DFT results

At the rev-vdW-DF2 level, the Al-terminated Al3Ti(110) slab with one C atom substituted for Al in its uppermost atomic plane (C shifts off the site during geometry optimization) shows a C z-coordinate relative to the top atoms of the clean slab (positive towards vacuum) of -0.87 Å, a C displacement from the ideal lattice site of 1.34 Å, a distance from the carbon atom to its nearest aluminum neighbor of 2.00 Å, a distance from the carbon atom to its nearest titanium neighbor of 2.04 Å, a partial charge on C from Bader analysis of -2.52 e and a Δr_max (host atoms) of 0.18 Å. At the rev-vdW-DF2 level, a single C-for-Rh substitution 0.5 Å deep in Si-terminated RhSi(011) (MnP prototype) (b < a < c setting, C relaxes off-site) shows a C z-coordinate relative to the top atoms of the clean slab (positive towards vacuum) of -0.75 Å, a C displacement from the ideal lattice site of 0.92 Å, a distance from the carbon atom to its nearest silicon neighbor of 1.90 Å, a distance from the carbon atom to its nearest rhodium neighbor of 2.27 Å, a partial charge on C from Bader analysis of -2.15 e and a Δr_max (host atoms) of 0.74 Å. At the rev-vdW-DF2 level, C substituting for one Ta atom in the first layer of the Ta(110) surface (C shifts off the site during geometry optimization) shows a C z-coordinate relative to the top atoms of the clean slab (positive towards vacuum) of -0.78 Å, a C displacement from the ideal lattice site of 1.27 Å, a distance from the carbon atom to its nearest tantalum neighbor of 2.12 Å, a partial charge on C from Bader analysis of -1.60 e and a Δr_max (host atoms) of 0.26 Å. According to rev-vdW-DF2, C in place of one Rh atom 4.0 Å below the Rh(110) surface (C relaxes off the site) has a C z-coordinate relative to the top atoms of the clean slab (positive towards vacuum) of -5.18 Å, a C displacement from the ideal lattice site of 1.77 Å, a distance from the carbon atom to its nearest rhodium neighbor of 1.96 Å, a partial charge on C from Bader analysis of -0.44 e and a Δr_max (host atoms) of 0.11 Å. At the rev-vdW-DF2 level, the transition state of carbon in-diffusion at the silicon-terminated Mo3Si(110) surface (between the most favorable on-surface site and the most favorable site in the first 2.15 Å below the surface, 1.5 C atoms/nm²) shows a C z-coordinate relative to the top atoms of the clean slab (positive towards vacuum) of -0.04 Å, a distance from the carbon atom to its nearest silicon neighbor of 1.81 Å, a distance from the carbon atom to its nearest molybdenum neighbor of 1.96 Å and a partial charge on C from Bader analysis of -1.51 e. At the rev-vdW-DF2 level, the activated complex for carbon diffusion into the (100) face of palladium (between the most favorable on-surface site and the most favorable site in the first 2.15 Å below the surface, 1.6 C atoms/nm²) shows a C z-coordinate relative to the top atoms of the clean slab (positive towards vacuum) of -0.99 Å, a distance from the carbon atom to its nearest palladium neighbor of 1.87 Å and a partial charge on C from Bader analysis of -0.23 e. At the rev-vdW-DF2 level, the Si-terminated NiSi2(111) slab with one C atom substituted for Si in its uppermost atomic plane (C shifts off the site during geometry optimization) shows a C z-coordinate relative to the top atoms of the clean slab (positive towards vacuum) of -0.69 Å, a C displacement from the ideal lattice site of 0.80 Å, a distance from the carbon atom to its nearest silicon neighbor of 1.96 Å, a distance from the carbon atom to its nearest nickel neighbor of 1.98 Å, a partial charge on C from Bader analysis of -1.36 e and a Δr_max (host atoms) of 0.43 Å. At the rev-vdW-DF2 level, C in place of one Si atom in the top plane of the Si-terminated ZrSi2(021) surface (axes c < a < b) shows a C z-coordinate relative to the top atoms of the clean slab (positive towards vacuum) of -0.68 Å, a C displacement from the ideal lattice site of 0.70 Å, a distance from the carbon atom to its nearest silicon neighbor of 1.85 Å, a partial charge on C from Bader analysis of -1.93 e and a Δr_max (host atoms) of 0.19 Å. According to rev-vdW-DF2, C_Si in ScSi(010) (Sc-terminated, site depth 2.1 Å) (axes c < a < b) has a C z-coordinate relative to the top atoms of the clean slab (positive towards vacuum) of -2.32 Å, a C displacement from the ideal lattice site of 0.36 Å, a distance from the carbon atom to its nearest silicon neighbor of 2.06 Å, a distance from the carbon atom to its nearest scandium neighbor of 2.37 Å, a partial charge on C from Bader analysis of -1.95 e and a Δr_max (host atoms) of 0.43 Å. According to rev-vdW-DF2, substitutional C at a lattice site 4.0 Å below the stepped Mo(321) surface (C shifts off the site during geometry optimization) has a C z-coordinate relative to the top atoms of the clean slab (positive towards vacuum) of -2.90 Å, a C displacement from the ideal lattice site of 1.42 Å, a distance from the carbon atom to its nearest molybdenum neighbor of 2.10 Å, a partial charge on C from Bader analysis of -1.19 e and a Δr_max (host atoms) of 0.35 Å. According to rev-vdW-DF2, the NiAl(110) slab with one C atom substituted at the Al site 4.2 Å below its Al/Ni-terminated surface (C shifts off the site during geometry optimization) (remark: metastable, as a structure with a displaced host atom lies lower) has a C z-coordinate relative to the top atoms of the clean slab (positive towards vacuum) of -3.44 Å, a C displacement from the ideal lattice site of 1.08 Å, a distance from the carbon atom to its nearest nickel neighbor of 1.87 Å, a distance from the carbon atom to its nearest aluminum neighbor of 2.10 Å, a partial charge on C from Bader analysis of -0.98 e and a Δr_max (host atoms) of 0.30 Å. At the rev-vdW-DF2 level, the transition state of carbon in-diffusion at the silicon-terminated IrSi(011) surface (axes b < a < c, 1.3 C atoms/nm², between its most stable site up to 2.15 Å deep and that 2.15 to 4.3 Å deep) (remark: a whole plane shifted sideways, so it may depend on the slab's size) shows a C z-coordinate relative to the top atoms of the clean slab (positive towards vacuum) of -4.48 Å, a distance from the carbon atom to its nearest silicon neighbor of 1.78 Å, a distance from the carbon atom to its nearest iridium neighbor of 1.89 Å and a partial charge on C from Bader analysis of -1.05 e.